r²SCAN predicts that CaNiRhP2 [I-4m2, tetragonal] has a nearest neighbours (P–P) of 2.25 Å, a nearest neighbours (Ni–P) of 2.35 Å, a nearest neighbours (Rh–P) of 2.35 Å and a nearest neighbours (Ca–P) of 3.01 Å. r²SCAN predicts that ordered LaGa0.5Al3.5 [P-4m2, tetragonal] has a nearest neighbours (Al–Al) of 2.56 Å, a nearest neighbours (Ga–Al) of 2.62 Å and a nearest neighbours (La–Al) of 3.36 Å. r²SCAN gives Zr3NiIrAuAl3 [P-6, hexagonal] a nearest neighbours (Ni–Al) of 2.48 Å, a nearest neighbours (Au–Al) of 2.74 Å and a nearest neighbours (Zr–Ir) of 2.74 Å. r2SCAN+U gives CaLaNiFeO6 [Pc] a nearest neighbours (Fe–O) of 1.89 Å, a nearest neighbours (Ni–O) of 1.98 Å, a nearest neighbours (Ca–O) of 2.37 Å and a nearest neighbours (La–O) of 2.42 Å. r2SCAN+rVV10 predicts that In2U3Se6 [C2/m, monoclinic] has a nearest neighbours (U–Se) of 2.88 Å and a nearest neighbours (In–Se) of 3.24 Å. r2SCAN+U predicts that Ba2FePtO6 [Fm-3m] has a nearest neighbours (Pt–O) of 2.00 Å, a nearest neighbours (Fe–O) of 2.03 Å and a nearest neighbours (Ba–O) of 2.85 Å. r2SCAN+rVV10 gives ZrAtBr3 [Cc] a nearest neighbours (Zr–Br) of 2.49 Å and a nearest neighbours (Zr–At) of 2.79 Å. r²SCAN predicts that HfNb2P [Cmcm] has a nearest neighbours (Nb–P) of 2.54 Å and a nearest neighbours (Hf–P) of 2.74 Å. r2SCAN+rVV10 predicts that Rb3SI [Pnma, orthorhombic] has a nearest neighbours (Rb–S) of 3.13 Å and a nearest neighbours (Rb–I) of 3.62 Å. r²SCAN gives Ti4AlSb [C2/m, monoclinic] a nearest neighbours (Ti–Ti) of 2.78 Å, a nearest neighbours (Ti–Al) of 2.81 Å and a nearest neighbours (Ti–Sb) of 2.89 Å. r²SCAN gives ZrNbAs [Pmmn, orthorhombic] a nearest neighbours (Nb–Nb) of 2.73 Å, a nearest neighbours (Nb–As) of 2.74 Å and a nearest neighbours (Zr–As) of 2.78 Å. r²SCAN gives Ba2IrSi [P-3m1, trigonal] a nearest neighbours (Ir–Si) of 2.31 Å and a nearest neighbours (Ba–Ir) of 3.37 Å. r²SCAN gives Y2Ir2Zn15 [R-3m] a nearest neighbours (Zn–Zn) of 2.51 Å, a nearest neighbours (Ir–Zn) of 2.67 Å and a nearest neighbours (Y–Ir) of 2.87 Å. r²SCAN gives BaFe3As3 [P2_1/m, monoclinic] a nearest neighbours (Fe–As) of 2.34 Å, a nearest neighbours (Fe–Fe) of 2.47 Å and a nearest neighbours (Ba–As) of 3.38 Å. r²SCAN gives K2TlSc3F12 [R-3m, rhombohedral] a nearest neighbours (Sc–F) of 1.96 Å, a nearest neighbours (K–F) of 2.57 Å and a nearest neighbours (Tl–F) of 2.83 Å. r2SCAN+rVV10 gives C19H18N2O [P-1, triclinic] a nearest neighbours (C–H) of 1.08 Å, a nearest neighbours (C–N) of 1.28 Å, a nearest neighbours (C–O) of 1.36 Å and a nearest neighbours (C–C) of 1.37 Å. r²SCAN predicts that SrPt3Ag2 [P6/mmm, hexagonal] has a nearest neighbours (Pt–Pt) of 2.74 Å, a nearest neighbours (Pt–Ag) of 2.76 Å and a nearest neighbours (Sr–Ag) of 3.16 Å. r²SCAN predicts that BaAg2GaGe [P4/nmm, tetragonal] has a nearest neighbours (Ag–Ge) of 2.67 Å, a nearest neighbours (Ag–Ga) of 2.69 Å and a nearest neighbours (Ba–Ge) of 3.49 Å. r2SCAN+rVV10 predicts that Cs3PaCl8 [I-42m] has a nearest neighbours (Pa–Cl) of 2.66 Å and a nearest neighbours (Cs–Cl) of 3.39 Å. r²SCAN predicts that ScMnCu4Al2 [P4/mmm, tetragonal] has a nearest neighbours (Cu–Al) of 2.57 Å, a nearest neighbours (Mn–Cu) of 2.57 Å and a nearest neighbours (Sc–Cu) of 2.67 Å. r2SCAN+rVV10 gives KGeBr3 [Pna21] a nearest neighbours (Ge–Br) of 2.54 Å and a nearest neighbours (K–Br) of 3.26 Å. r2SCAN+rVV10 gives KYHgS3 [Cmcm, orthorhombic] a nearest neighbours (Hg–S) of 2.45 Å, a nearest neighbours (Y–S) of 2.78 Å and a nearest neighbours (K–S) of 3.17 Å. r²SCAN gives CaMgZn2Ga2 [P-3m1, trigonal] a nearest neighbours (Zn–Ga) of 2.50 Å, a nearest neighbours (Mg–Zn) of 2.91 Å and a nearest neighbours (Ca–Ga) of 3.18 Å. r²SCAN predicts that Sc4MgPdGa2 [R-3m, rhombohedral] has a nearest neighbours (Sc–Pd) of 2.73 Å, a nearest neighbours (Sc–Ga) of 2.83 Å and a nearest neighbours (Sc–Mg) of 3.00 Å. r²SCAN gives Ti3MnRh2 [P4/mmm, tetragonal] a nearest neighbours (Ti–Mn) of 2.57 Å and a nearest neighbours (Ti–Rh) of 2.64 Å. r²SCAN predicts that BaCa2LaIn4 [R-3m, rhombohedral] has a nearest neighbours (La–In) of 3.31 Å, a nearest neighbours (Ca–In) of 3.39 Å and a nearest neighbours (Ba–In) of 3.50 Å. r²SCAN gives Sr4Cu3Al [Pmm2, orthorhombic] a nearest neighbours (Cu–Cu) of 2.48 Å, a nearest neighbours (Cu–Al) of 2.50 Å, a nearest neighbours (Sr–Cu) of 3.14 Å and a nearest neighbours (Sr–Al) of 3.27 Å. r²SCAN predicts that Ti3V [Cmcm, orthorhombic] has a nearest neighbours (Ti–V) of 2.76 Å and a nearest neighbours (Ti–Ti) of 2.77 Å. r²SCAN gives Mg2Ir2In [P4/mbm] a nearest neighbours (Ir–Ir) of 2.49 Å, a nearest neighbours (Ir–In) of 2.61 Å and a nearest neighbours (Mg–Ir) of 2.82 Å. r²SCAN gives scheelite-type cesium pertechnetate [I4_1/a, tetragonal] a nearest neighbours (Tc–O) of 1.71 Å and a nearest neighbours (Cs–O) of 3.11 Å. r²SCAN gives HfNbSn [I4/mmm, tetragonal] a nearest neighbours (Nb–Nb) of 2.86 Å and a nearest neighbours (Hf–Sn) of 2.90 Å. r²SCAN predicts that TiMoGe4 [Cmmm, orthorhombic] has a nearest neighbours (Ge–Ge) of 2.69 Å, a nearest neighbours (Ti–Ge) of 2.71 Å and a nearest neighbours (Mo–Ge) of 2.72 Å.